Calculated properties

Formula	Case	Functional	Remark	Initial-state term of ΔEB(F 1s) relative to F attached to W in WF₆ gas [eV]
hydroxylated hexagonal La2O3(0001), with 10.0 OH per nm²	F atom (in F5W; bonded to W; F-W 1.87 Å) of the adsorbed product of the step O-H* + WF6 → O-WF5* + HF, coverage 0.83 per nm²	r2SCAN ΔSCF on r2SCAN+rVV10 geometries	not checked against measurements; one of several forms of this termination; the surface is metastable, as it has a lower form; the product may have lower forms	-3.74